Compound & System & Method & Remark & Result \\
\hline
a Si dangling bond (backed by three O) near the interface of SiO2 on Si0.5Ge0.5(001) strained to Si & 3.2 Å into the amorphous SiO2 from interface 2 & HISS & one site in one model; one charge is only metastable; the same calculation in HSE06 missed its lab check & defect transition level (+1/0) above E$_{V}$ of Si$_{0.5}$Ge$_{0.5}$ -0.28 eV; defect transition level (0/-1) above E$_{V}$ of Si$_{0.5}$Ge$_{0.5}$ 1.35 eV \\
interstitial H near the Si$_{0.5}$Ge$_{0.5}$/Si(001) interface, with the Si$_{0.5}$Ge$_{0.5}$ pseudomorphic & 7.4 Å into the Si0.5Ge0.5 from interface 1, bonded to 1 Ge + 1 Si at charge +1, bonded to 1 Si at charge -1 & TASK & one site in one model; a metastable level in HSE06; the same calculation in HSE06 missed its lab check & defect transition level (+1/0) above E$_{V}$ of Si$_{0.5}$Ge$_{0.5}$ 0.43 eV \\